We ran r2SCAN+rVV10 on the C₁₂H₈FeN₁₀ (100) surface (C2/m, monoclinic) (H-terminated, with H, C, C, CH, N and C beneath, from the bulk band edges) and found that its electron affinity χ is 1.8 eV.

When the Mg₃WN₄ (010) surface (Pmn2₁, orthorhombic) (Mg₂N₂-terminated, with MgWN beneath, from the bulk band edges) is calculated with r2SCAN meta-GGA, the electron affinity χ is 1.0 eV.

We ran r2SCAN+rVV10 on the CuC₄ONH₇Cl (010) surface (C2/m, monoclinic) (terminated by 2 H, with Cl beneath, from the bulk band edges) and found that its electron affinity χ is 2.7 eV.

When the (100) surface of Zn(N3)2 (C2) (ending in N over N, N and Zn, from the bulk band edges) is calculated with r2SCAN meta-GGA, the electron affinity χ is 4.2 eV.

We ran r2SCAN meta-GGA on the stannite CuZn₂InS₄ (110) surface (I4̄2m, tetragonal) (S-terminated, with 2 Zn beneath, from the bulk band edges) and found that its electron affinity χ is 4.4 eV.

We ran HSE06 hybrid DFT on the Ba₃Al₂Se₆ (010) surface (C2/c, monoclinic) (Ba-terminated, with 2 Se beneath, from the bulk band edges) and found that its electron affinity χ is 0.8 eV.

We ran HSE06 hybrid DFT on a (110) slab of NaOH (sodium hydroxide) (P2₁/m, monoclinic) (H-terminated, with NaO beneath, from the bulk band edges) and found that its electron affinity χ is -0.5 eV.

We ran r2SCAN+U on the Nd₄Ni₃O₈ (001) surface (I4/mmm, tetragonal) (terminated by half a plane of NiO₂, with Nd beneath, from the bulk band edges) (remark: 4f levels left out) and found that its electron affinity χ is 4.2 eV.

We ran r2SCAN meta-GGA on the Bi₂NiGaO₆ (0001) surface (R3, rhombohedral) (Bi-terminated, with 3 O beneath, from the bulk band edges) and found that its electron affinity χ is 4.0 eV.

When the CaCuO₂ (100) surface (P4/mmm, tetragonal) (CaO-terminated, with CuO beneath, from the bulk band edges) is calculated with r2SCAN meta-GGA, the electron affinity χ is 3.1 eV.

We ran r2SCAN meta-GGA on the NaCuZr₂F₁₁ (010) surface (P1̄, triclinic) (F-terminated, with NaF and F beneath, from the bulk band edges) and found that its electron affinity χ is 4.8 eV.

When the (100) surface of CoGa2F9 (C2/m) (ending in half a plane of F over Ga, from the bulk band edges) is calculated with r2SCAN+U, the electron affinity χ is 8.0 eV.

We ran r2SCAN meta-GGA on the (100) surface of CuInS2 (Pna21) (ending in CuInS over S, from the bulk band edges) and found that its electron affinity χ is 4.8 eV. When CuInS2 (chalcopyrite, I-42d) is measured, the electron affinity is 4.04 eV.

We ran HSE06 hybrid DFT on the AgCuTiTe₃ (401̄) surface (C2/m, monoclinic) (AgTe-terminated, with Te beneath, from the bulk band edges) and found that its electron affinity χ is 4.3 eV.

We ran r2SCAN meta-GGA on the germanium-I (111) surface (Ge-terminated, with Ge beneath, from the bulk band edges) and found that its electron affinity χ is 4.5 eV. In the lab, the (111) surface of Ge (Fd-3m) shows an electron affinity of 4.13 eV (single crystal, (111) face, photoelectric threshold minus gap).

We ran r2SCAN meta-GGA on the (0001) surface of IrF3 (R-3c) (ending in half a plane of Ir over 3 F, from the bulk band edges) and found that its electron affinity χ is 5.6 eV.